RaLaFe₂O₅ (P4/mmm) | r²SCAN+U | G: 70 GPa | modulus of elasticity in tension: 179 GPa
Ta₄NiAs (I422) | DFT-r2SCAN | G: 132 GPa | modulus of elasticity in tension: 333 GPa
LaSBr (Pnma) | r²SCAN+rVV10 | G: 25 GPa | modulus of elasticity in tension: 65 GPa
Ta₈Ge (R3̄) | DFT-r2SCAN | G: 51.7 GPa | modulus of elasticity in tension: 142 GPa